Within one-shot HSE06 on r²SCAN+rVV10 orbitals and geometries, a vacuum-separated ZrO2 (-111) slab containing 5 cation layers and constructed from the monoclinic structure (space group P21/c) (double-sided H2O adsorption, 1 per side per 44 Å² cell) (remark: not checked against measurements; sensitive to the arrangement of H; the k-mesh can miss a band edge) is found to have a depth of the bulk conduction band minimum below the mean vacuum level of the two faces of 1.91 eV.
Within HSE06 on r²SCAN+rVV10 geometries, a freestanding (001)-oriented HfO2 thin film 6 cation layers thick, cut from the ferroelectric orthorhombic Pca2_1 phase (polar axis ∥ c, H2O adsorbed on both sides (3 per side per 26 Å² cell), the positive side losing 1 H⁺ per cell to the negative side) (remark: not checked against measurements; the lowest empty level may be a vacuum state; some molecules are loosely bound and turn easily; sensitive to the arrangement of H; the k-mesh can miss a band edge) is found to have an electron affinity (EA) on the face with positive polarisation charge of 1.89 eV, an E_vac − E_CBM at the negative polar face of 0.64 eV and a computed band-gap energy (counting any surface states) of 5.27 eV.
Within HSE06 on r²SCAN+rVV10 geometries, a free-standing (110) film of 8 cation layers cut from tetragonal (P42/nmc) Hf0.5Zr0.5O2 (indexed on a 3.6 × 3.6 × 5.2 Å cell, Hf and Zr in alternate planes, with 2 H2O taken up on each face per 26 Å² cell) (remark: not checked against measurements; it may have no barrier to the lower form; sensitive to the arrangement of H; only metastable; the k-mesh can miss a band edge) is found to have a depth of the bulk conduction band minimum below the mean vacuum level of the two faces of 0.79 eV.